First-principles data

Task: estimate the MACE-MPA-0 (machine-learned potential) result for tetragonal ordered SrTe$_{0.5}$S$_{0.5}$ [P4/mmm].
Answer: volume 33.2 Å³ per atom

Q: What does SevenNet-0+D3(BJ) (machine-learned potential) give for monoclinic SnHf$_{2}$S$_{6}$ [C2/m]?
A: The volume is 21.7 Å³ per atom.